DFT results

r²SCAN gives tetragonal Sc$_2$FeIr$_5$B$_2$(311) surface (No. 127) a WF of 4.5 eV.

r2SCAN+rVV10 gives monoclinic Gd$_2$W$_4$O$_{15}$ (No. 14) a modulus of elasticity in shear of 29 GPa and a Young modulus of 72 GPa.

PBEsol predicts that rhombohedral Ti$_4$CN$_3$ (No. 166) has a modulus of elasticity in shear of 207 GPa and a Young modulus of 502 GPa.

r2SCAN+rVV10 predicts that Ca2Au2Hg (P4/mbm) has a density of 9.42 g/cm^3, an energy above the lowest-energy combination of other phases of 5 meV per atom, a cohesive energy of 3.28 eV atom⁻¹ and a N(E$_F$) of 0.53 per eV per atom.

r²SCAN gives hexagonal CaGe$_3$O$_4$(10$\bar{1}$2) surface (No. 190) a surface energy per unit area of 0.6 J/m^2.

r²SCAN gives a dilute Bi solute in Ti2GeSi3 (Pmmn) a Bi solution enthalpy of 2.57 eV, a ΔH$_{sol}$(Bi) at saturation of 2.57 eV and a V(cell with one Bi solute) − V(pristine cell) of 12.5 Å³.

r²SCAN gives the (11-20) surface of Ba2NiSn6 (P-3m1) (no spin) a WF of 3.5 eV.

RPBE gives hexagonal Fe$_3$InSn$_2$(0001) surface (No. 191) a DFT-RPBE adsorption energy E$_{ads}$ of O of -0.42 eV, a ΔE$_{ads}$(CO) at the RPBE level of -1.73 eV and a RPBE adsorption energy difference ΔE_O − ΔE_CO of 1.32 eV.